Calculated properties

* K2Er2B2SeO10 in #14, (001) surface plane: r2SCAN surface energy 0.87 J/m2
* Lu2BC2 in I4/mmm, (110) surface: r2SCAN surface energy 1.34 J/m2
* SrSiTeO6 in #149, (11-22) surface plane: r2SCAN surface energy 1.05 J/m2
* cubic BaNbO3, (310) surface plane: r2SCAN surface energy 1.46 J/m2
* Mg2InPN4 in Pmn21, (010) surface: r2SCAN surface energy 1.48 J/m2
* Fe8Ga2Si in #12, (51-1) surface plane: r2SCAN surface energy 1.88 J/m2
* ZrNi4As2 in P42/mnm, (110) surface: r2SCAN surface energy 1.63 J/m2
* LiMoS2 in #2, (-111) surface plane: r2SCAN (remark: perhaps lowered by a distortion) surface energy 0.58 J/m2
* Ba7Al4Ge9 in #42, (121) surface plane: r2SCAN surface energy 0.63 J/m2
* CdSnAsP in #9, (221) surface plane: r2SCAN surface energy 0.66 J/m2
* Ti3GaC4 in Pm-3m, (211) surface: r2SCAN surface energy 1.83 J/m2
* cohenite (Fe3C), (021) surface plane: r2SCAN surface energy 2.22 J/m2
* Ca4SnS5 in I4/mmm, (112) surface: r2SCAN surface energy 0.46 J/m2
* chalcopyrite ZnGeSb2 in #122, (102) surface plane: r2SCAN+rVV10 surface energy 0.73 J/m2
* Ag2CdSiTe3S in Cm, (11-2) surface: r2SCAN surface energy 0.30 J/m2
* LiBiSi2O6 in #15, (100) surface plane: r2SCAN surface energy 0.61 J/m2
* Fe2CoPt4Cu in #99, (104) surface plane: r2SCAN surface energy 1.83 J/m2
* ScNiIrSi3 in #139, (114) surface plane, no spin: r2SCAN surface energy 1.44 J/m2
* HfTi2N3 in #71, (010) surface plane: r2SCAN surface energy 1.54 J/m2
* tetragonal Ruddlesden–Popper La4Ni3O10, (001) surface plane: r2SCAN surface energy 1.09 J/m2
* Ca11Al14O32 in #5, (010) surface plane: r2SCAN (remark: may be polar) surface energy 1.39 J/m2
* Cu6MoO8 in #200, (110) surface plane: r2SCAN (remark: may be polar) surface energy 1.08 J/m2
* YIr2Ga2 in #129, (101) surface plane: r2SCAN surface energy 1.60 J/m2
* CsHoTe2 in #194, (0001) surface plane: r2SCAN+rVV10 (remark: may be polar) surface energy 0.96 J/m2